{"compound": "NiSnO3", "space_group": "R-3", "method": "r2SCAN+U", "separation of the two highest valence bands in the VBM spin channel [eV]": 0.00}
{"compound": "Na2Tl2P2S6", "space_group": "C2/m", "method": "r2SCAN+rVV10", "energy above the hull (EAH) [meV atom⁻¹]": 15, "cohesion energy [eV/atom]": 3.45, "calculated density [g/cm³]": 3.90, "spin-orbit-corrected formation energy per atom [eV/atom]": -0.712}
{"compound": "YCoNi2Ga4", "space_group": "R-3m", "method": "r2SCAN", "G-modulus [GPa]": 57.3, "tensile modulus [GPa]": 148, "Poisson ratio": 0.29, "calculated density [g/cm³]": 7.51, "modulus of hydrostatic compression [GPa]": 114, "universal anisotropy factor A_U": 1.9}
{"compound": "RuRh3", "space_group": "P4/mmm", "method": "r2SCAN", "bandwidth of hyperbolic dispersion [eV]": 0.00, "average interband ε₂ between 800 and 2500 nm": 83}
{"compound": "BaFeSi4O10", "space_group": "P4/ncc", "method": "r2SCAN+U", "total magnetic moment per atom [Bohr magnetons per atom]": 0.25}
{"compound": "NaAgCl5", "space_group": "C2/c", "method": "r2SCAN+rVV10", "average Bader volume per Na atom [Å^3]": 9.4, "average Bader volume per Ag atom [Å^3]": 20.1, "average Bader volume per Cl atom [Å^3]": 30.3}
{"compound": "ThP7", "space_group": "P2_12_12_1", "method": "r2SCAN", "6d-projected local density of states at the Fermi level per eV per thorium atom": 0.076, "5f-projected local density of states at the Fermi level per eV per thorium atom": 0.10, "3p-projected local density of states at the Fermi level per eV per phosphorus atom": 0.084}
{"compound": "Hf2ZrNiPt2Al3", "space_group": "Amm2", "method": "r2SCAN", "electronic density of states N(E_F) with SO coupling [per eV per atom]": 0.22, "spin-orbit-corrected cohesive energy E_coh [eV/atom]": 5.79}
{"compound": "Sc2ZrGa6", "space_group": "P6/mmm", "method": "r2SCAN", "electric field gradient (EFG) V_zz at scandium nuclei [×10²¹ V/m²]": -1.83, "EFG asymmetry parameter η at the Sc site": 0.00, "absolute value of eQV_zz/h at the scandium nucleus [MHz]": 9.75, "Sc NQR frequency ν_NQR (highest line) [MHz]": 2.09, "electric field gradient (EFG) V_zz at zirconium nuclei [×10²¹ V/m²]": -4.94, "EFG asymmetry parameter η at the Zr site": 0.00}
{"compound": "Nb3CrGa2C2", "space_group": "P3m1", "method": "r2SCAN", "average Nb Bader charge [e]": 1.25, "average Cr Bader charge [e]": 1.06, "average Ga Bader charge [e]": -0.62, "average C Bader charge [e]": -1.78}
{"compound": "Y2Pt4CuP3", "space_group": "P-4m2", "method": "r2SCAN", "abs. cross section per particle volume (small sphere in water, 400–700 nm) [μm²/μm³]": 16, "abs. cross section per particle volume (small sphere in water, 700–1350 nm) [μm²/μm³]": 8.2}
{"compound": "Sc2PdAl3", "space_group": "P6_3/mmc", "method": "r2SCAN", "average spin moment per Sc atom including induced moments [μ_B]": 0.52}